## single Cl₂ molecule on a suspended graphene membrane with a nanopore left by one missing six-membered ring and 6 oxygen atoms replacing the rim carbons
r²SCAN+rVV10 results
remark: r2SCAN+rVV10 missed its lab check on the few such cases measured; some fragments have no bond to the sheet; one such state, which may not be the lowest
energy relative to the free gas (dissociated): 0.293 eV